Calculated properties

[r2SCAN, with a core hole] strontium arsenide (Sr3As4) (#43), element: As: site-averaged arsenic 3d5/2 XPS binding energy calculated with a core hole = 40.10 eV, site-to-site spread in As 3d5/2 binding energy (max − min) = 0.85 eV